ordered W0.75Mo0.25Se2 [Pm]
functional: PBE+D3(BJ)
volume: 20 Å³/atom